Calculated properties

compound & space group & system & method & remark & result \\
\hline
SnZnSr & No. 194 & conduction electrons & r²SCAN + spin-orbit coupling & The undoped crystal's own electrons and holes change the coefficient by 10 μV/K or more up to 10²¹ per cm³ at 300 K, up to 10²¹ at 600 K and up to 10²¹ at 900 K, and the second set's often at heavier doping and lower temperature too. Those values hang on the overlap, and on giving electrons and holes the same relaxation time. r2SCAN can close a real gap. HSE06 gives these bands no gap & absolute Seebeck coefficient S(T = 600 K) at doping level N = 1e+18 cm⁻³ -22 μV K⁻¹; absolute Seebeck coefficient S(T = 600 K) at doping level N = 1e+19 cm⁻³ -23 μV K⁻¹; absolute Seebeck coefficient S(T = 600 K) at doping level N = 1e+20 cm⁻³ -37 μV K⁻¹; absolute Seebeck coefficient S(T = 600 K) at doping level N = 1e+21 cm⁻³ -85 μV K⁻¹ \\
nevskite (BiSe) & No. 164 & - & HSE06 + spin-orbit coupling & - & number density of carriers of each sign without doping at room temperature 4.1e+19 cm⁻³; number density of carriers of each sign without doping at 600 K 9.3e+19 cm⁻³; number density of carriers of each sign without doping at 900 K 1.5e+20 cm⁻³ \\
AuLuSi & No. 187 & - & r²SCAN + spin-orbit coupling & The undoped crystal's own electrons and holes change the coefficient by 10 μV/K or more up to 10²⁰ per cm³ at 300 K, up to 10²⁰ at 600 K and up to 10²¹ at 900 K, and the second set's often at heavier doping and lower temperature too. Those values, of which some even have their sign reversed, hang on the overlap, and on giving electrons and holes the same relaxation time. r2SCAN can close a real gap. HSE06 gives these bands no gap & intrinsic thermopower at room temperature -11 μV K⁻¹; intrinsic thermopower at 600 K -18 μV K⁻¹; intrinsic thermopower at 900 K -22 μV K⁻¹ \\
SnGaZnSb$_{3}$ & No. 44 & conduction electrons & r²SCAN + spin-orbit coupling & The undoped crystal's own electrons and holes change the coefficient by 10 μV/K or more up to 10¹⁹ per cm³ at 300 K, up to 10¹⁹ at 600 K and up to 10²⁰ at 900 K, and the second set's often at heavier doping and lower temperature too. Those values hang on the gap, and on giving electrons and holes the same relaxation time. r2SCAN can close a real gap & maximum S²σ/τ at room temperature 14 ×10¹⁰ W/(m K² s); maximum S²σ/τ at 600 K 31 ×10¹⁰ W/(m K² s); maximum S²σ/τ at 900 K 45 ×10¹⁰ W/(m K² s) \\
anti-Ruddlesden-Popper Sr4Sb2O & I4/mmm & - & r²SCAN+rVV10 & has imaginary modes & minimum phonon frequency (negative if imaginary) -32 1/cm; highest lattice vibrational frequency 405 1/cm; ω$_{LO}$,max at Γ 348 1/cm \\
SnSr$_{2}$O$_{2}$S$_{2}$ & No. 12 & 300 K & DFT (r2SCAN) & - & κ$_{lat}$ 3.7 W m-1 K-1; phonon thermal conductivity of the isotopically pure crystal 3.7 W m-1 K-1; phonon thermal conductivity κ$_{ph}$ in grains of size 100 nm 2.5 W m-1 K-1; lattice thermal diffusivity (D$_{lat}$) 2.0 mm²/s; constant-volume volumetric heat capacity ρc_v 1.82 MJ/(m³ K); heat-capacity-weighted relative anharmonic linewidth (% of phonon frequency) 3.1 \\
Zn$_{2}$MgF$_{6}$ & No. 162 & 300 K & DFT (r2SCAN) & - & κ$_{lat}$ 6.1 W m-1 K-1; phonon thermal conductivity of the isotopically pure crystal 6.2 W m-1 K-1; phonon thermal conductivity κ$_{ph}$ in grains of size 100 nm 4.5 W m-1 K-1; lattice thermal diffusivity (D$_{lat}$) 1.9 mm²/s; constant-volume volumetric heat capacity ρc_v 3.18 MJ/(m³ K); heat-capacity-weighted relative anharmonic linewidth (% of phonon frequency) 2.7 \\
CuO & No. 131 & 600 K & DFT (r2SCAN) & - & κ$_{lat}$ 21 W m-1 K-1; phonon thermal conductivity of the isotopically pure crystal 22 W m-1 K-1; phonon thermal conductivity κ$_{ph}$ in grains of size 100 nm 16 W m-1 K-1; lattice thermal diffusivity (D$_{lat}$) 5.9 mm²/s; constant-volume volumetric heat capacity ρc_v 3.61 MJ/(m³ K); heat-capacity-weighted relative anharmonic linewidth (% of phonon frequency) 2.1 \\